We ran DFT-r2SCAN on Zr4TaW2Tc3C5 (P4/mmm) and found that its formation energy is -0.65 eV atom⁻¹.
We ran DFT-HSE06 on Sc3In3(NO3)2F16 (P-1) and found that its computed Eg is 5.65 eV.
We ran HSE06+D3 on ordered GeSe0.8S0.2 (Pnma) and found that its magnetization M is 0.00 μ_B/atom.
We ran r²SCAN+rVV10 on Ag2 Ge1 Hg2 O5 (C2) and found that its formation energy is -0.78 eV atom⁻¹.
When HoFeC2 (Cc) is calculated with DFT-r2SCAN (remark: 4f moments left out), the magnetization M is 0.00 μ_B/atom.
We ran r²SCAN+U+rVV10 on CsMn4NCl6 (F-43m) and found that its shear modulus of elasticity is 12 GPa and its Young modulus is 32 GPa.
When PdTiO2 (R-3m) is calculated with r²SCAN+U, the calculated density is 6.35 g cm⁻³, the energy above the convex hull of competing phases is 323 meV atom⁻¹ and the density of states at the Fermi energy is 0.08 per eV per atom.
We ran r²SCAN+DMFT at 600 K with a fixed double counting on Fe2 Ge2 La1 (I4/mmm) (double counting: fixed, bands: r2scan, kelvin: 600) and found that its magnetic-ion PDOS normalized to the total DOS at the poorer DMFT gap edge (0 when the gap is absent or determined by a wide band) is 0.00 %.
We ran DFT-r2SCAN on a (10-11)-oriented Ir1 O6 Sc2 surface (P321) (remark: may be polar) and found that its γ_surf is 1.19 J m⁻².
We ran r²SCAN+U on NbV2O6 (P21/c) and found that its calculated density is 5.01 g cm⁻³ and its energy above the convex hull of competing phases is -2 meV atom⁻¹.
When Al1 F1 Se5 Sn2 (C2/m) is calculated with r²SCAN+rVV10, the computed Eg is 1.07 eV.
We ran DFT-HSE06 on Al1 La1 O6 Sr1 Ti1 (F-43m) and found that its computed Eg is 4.53 eV.
When RuO4 (C2/c) is calculated with r²SCAN+rVV10, the magnetization M is 0.00 μ_B/atom.
When B1 N5 Si3 (P-6) is calculated with DFT-r2SCAN, the calculated density is 3.16 g cm⁻³, the energy above the convex hull of competing phases is 133 meV atom⁻¹ and the E_coh is 6.07 eV atom⁻¹.
We ran DFT-r2SCAN on Ba4 Cu1 N3 (P21/c) and found that its magnetization M is 0.00 μ_B/atom.
We ran DFT-r2SCAN on Al1 Ga2 Ho4 Si2 (Cm) and found that its calculated density is 7.64 g cm⁻³, its energy above the convex hull of competing phases is 30 meV atom⁻¹ and its density of states at the Fermi energy is 0.52 per eV per atom.
When C6 Ca1 Fe3 Y2 (Amm2) is calculated with DFT-r2SCAN, the formation energy is -0.20 eV atom⁻¹.
We ran DFT-r2SCAN on Ge2 Mn1 Pd1 (Pmn21) and found that its calculated density is 8.04 g cm⁻³, its energy above the convex hull of competing phases is 50 meV atom⁻¹, its E_coh is 4.02 eV atom⁻¹ and its density of states at the Fermi energy is 0.38 per eV per atom.
We ran r²SCAN+rVV10 on CuBi3 (Pnma) and found that its average volume per atom is 27.9 A^3/atom.
We ran DFT-r2SCAN on Co1 Ga1 Ge1 (P4/nmm) and found that its average volume per atom is 14.2 A^3/atom.
When RaFe2O3(OH)2·9H2O (P-1) is calculated with r²SCAN+U+rVV10, the calculated density is 2.95 g cm⁻³ and the energy above the convex hull of competing phases is 37 meV atom⁻¹.
When As1 In1 Se3 (C2/m) is calculated with r²SCAN+rVV10, the calculated density is 5.68 g cm⁻³, the energy above the convex hull of competing phases is 9 meV atom⁻¹ and the E_coh is 3.16 eV atom⁻¹.
We ran DFT-r2SCAN on F2 Ge2 S3 (P21/c) and found that its calculated density is 2.93 g cm⁻³, its energy above the convex hull of competing phases is -5 meV atom⁻¹ and its E_coh is 3.79 eV atom⁻¹.
As measured, BeH2 (phase not stated) has a formation enthalpy of -4.6 kcal/mol (298.15 K). When body-centered orthorhombic BeH2 is calculated with r²SCANh, the formation energy is -0.10 eV atom⁻¹.
When F1 K3 O8 Ta2 Tc1 (P4/mmm) is calculated with DFT-r2SCAN, the calculated density is 6.28 g cm⁻³, the energy above the convex hull of competing phases is 60 meV atom⁻¹, the E_coh is 5.84 eV atom⁻¹ and the density of states at the Fermi energy is 0.17 per eV per atom.
When Au1 Bi1 Rb2 (Cmcm) is calculated with DFT-r2SCAN, the formation energy is -0.52 eV atom⁻¹.
When Mn5 O8 (C2/m) is calculated with DFT-HSE06, the computed Eg is 2.66 eV.
When Ni2 Pd3 (P4/mmm) is calculated with DFT-r2SCAN, the average volume per atom is 13.3 A^3/atom.
We ran DFT-r2SCAN on B2 Ta1 Zr4 (Pmmn) and found that its formation energy is -0.42 eV atom⁻¹.
When FeCo2B (Pnma) is calculated with DFT-r2SCAN, the maximum local magnetic moment is 2.79 μ_B, the magnetization is 1.70 T and the magnitude of the spin polarization at the Fermi level is 55 %.
When HgBe3O4 (P-62c) is calculated with r²SCAN+rVV10, the calculated density is 6.18 g cm⁻³, the E_coh is 5.14 eV atom⁻¹ and the density of states at the Fermi energy is 0.033 per eV per atom.
We ran DFT-r2SCAN on Mn3 Pd5 (Cmmm) and found that its formation energy is -0.48 eV atom⁻¹.